rev-vdW-DF2 run on parallel bilayer of CdI2-type ZnCl2 on H-MoTe2 in AbA CaB stacking, sites labeled bottom to top, uppercase for anions and lowercase for cations, strained to the same lattice parameter (remark: not checked against measurements; sensitive to the choice of valence shells) finished: total energy minus that of the AbA BcA-stacked structure = 10.84 meV per unit cell, interlayer distance between facing atomic planes = 3.431 angstrom
HSE06-D3(BJ) on r2SCAN+rVV10 geometries run on parallel bilayer of SnS2 on H-MoTe2 in AbA CaB stacking, sites labeled bottom to top, uppercase for anions and lowercase for cations, strained to the same lattice parameter (remark: not checked against measurements; sensitive to the layer spacing, which this method didn't relax) finished: total energy minus that of the AbA BcA-stacked structure = 36.88 meV per unit cell